{"formula": "TmRbP4O12", "sg": "P2_1/c, No. 14", "case": "N dopant on an O site, 4e (0.27, 0.05, 0.6), under optimal growth conditions for forming this defect", "xc": "r²SCAN with HSE06 band edges", "remark": "further charges may be stable", "midgap formation energy [eV]": 1.23}